DFT results

## CuMgAuO4 in Imma
HSE results
high-frequency dielectric constant: 4.42
optical index n: 2.10
n_max − n_min: 0.668
sub-gap reflectivity R: 0.126
electronic polarizability α_e: 11.9 Å³ per formula unit

## Cl2Ni7O18Te6 in #148
r2SCAN+U and HSE06 results
high-frequency dielectric constant: 3.85
lattice contribution to the static dielectric constant: 3.91
optical index n: 1.96
n_max − n_min: 0.052
sub-gap reflectivity R: 0.106
electronic polarizability α_e: 56.8 Å³ per formula unit

## EuKPS4 in #62
r2SCAN+rVV10 and HSE06 results
remark: has imaginary modes
high-frequency dielectric constant: 4.00
optical index n: 2.00
n_max − n_min: 0.152
sub-gap reflectivity R: 0.111
electronic polarizability α_e: 21.0 Å³ per formula unit
highest polar longitudinal optical phonon frequency: 599 cm^-1

## Cu2Mg7O9 in #2
r2SCAN and HSE06 results
high-frequency dielectric constant: 3.49
lattice contribution to the static dielectric constant: 8.55
optical index n: 1.87
n_max − n_min: 0.119
sub-gap reflectivity R: 0.092
electronic polarizability α_e: 18.3 Å³ per formula unit

## Ba4CoO10Ti2 in #64
r2SCAN+U and HSE06 results
remark: has imaginary modes
high-frequency dielectric constant: 4.41
optical index n: 2.10
n_max − n_min: 0.083
sub-gap reflectivity R: 0.126
electronic polarizability α_e: 31.5 Å³ per formula unit
highest polar longitudinal optical phonon frequency: 805 cm^-1

## I3NaO8 in #81
HSE results
high-frequency dielectric constant: 3.55
optical index n: 1.88
n_max − n_min: 0.171
sub-gap reflectivity R: 0.094
electronic polarizability α_e: 21.0 Å³ per formula unit

## FLaSe in #187
HSE results
high-frequency dielectric constant: 5.52
optical index n: 2.35
n_max − n_min: 0.090
sub-gap reflectivity R: 0.162
electronic polarizability α_e: 9.22 Å³ per formula unit

## vonsenite (BFe3O5)
HSE results
high-frequency dielectric constant: 4.85
optical index n: 2.20
n_max − n_min: 0.283
sub-gap reflectivity R: 0.141
electronic polarizability α_e: 12.1 Å³ per formula unit